First-principles data

Crystal, Symmetry, Method, Formation energy [eV per atom]
CaBeTe2, "Fdd2, orthorhombic", DFT (r2SCAN), -1.04